| Crystal | Symmetry | Case | Functional | Theoretical band-gap energy [eV] | experimental value |
|---|---|---|---|---|---|
| Hf1 O6 Sn2 Sr1 | F-43m, cubic | - | hybrid DFT (HSE06) | 3.91 | - |
| Cr1 Cu1 O2 | P6_3/mmc, hexagonal | ↑↑↓↓ spin order | DD-PBE0 | 2.56 | Cr1 Cu1 O2 (R-3m): band gap 3.2 eV |
| Cd1 Pb2 S1 Se2 | I4mm, tetragonal | +0.8% biaxial strain parallel to (001) | hybrid DFT (HSE06) | 0.55 | - |
| Mg1 Mo1 O6 Te1 | P2_12_12, orthorhombic | - | DD-r2SCANH | 4.86 | - |
| Fe2 S3 | P-31c, trigonal | - | DFT (r2SCAN) | 0.00 | - |
| Cl2 F1 La1 | P6_3/mmc, hexagonal | +0.8% biaxial strain parallel to (0001) | HSE12s | 6.11 | - |
| MnNiSn | F-43m | - | DFT (r2SCAN) | 0.00 | - |
| Co2 Ga1 Hf2 Pt2 Zn1 | P-4m2, tetragonal | - | DFT (r2SCAN) | 0.00 | - |